* amorphous gallium zinc oxide with an atomic Ga:Zn ratio of 5:1, O atom (bonded to 3 Ga; 3.64 Å from the defect) at an O vacancy (charge +2; the missing O was bonded to 3 Ga; nearest metals Ga at 1.8 Å, Ga at 2.4 Å, Ga at 2.6 Å, Ga at 2.9 Å and Ga at 3.3 Å): DFT (r2SCAN) (remark: such values missed their lab check; a learned potential made the glass; includes a lasting rearrangement of the glass) ¹⁷O quadrupole coupling C_Q (eQV_zz/h) 6.02 MHz, quadrupolar asymmetry parameter η_Q 0.31
* otherwise H-covered Si(111), band of the wag of SiH2 bonded to Cl and Si (one mode per cell) at the reacting site after the step SiH2Cl2(g) → SiH2Cl* + Cl* (at two neighbouring top atoms (bare Si and bare Si)), 1.2 nm² cell: r2SCAN+rVV10 (remark: the product may have lower forms) harmonic vibrational wavenumber ν̃ 809 cm⁻¹, harmonic freq. (deuterated, H → D) 610 cm⁻¹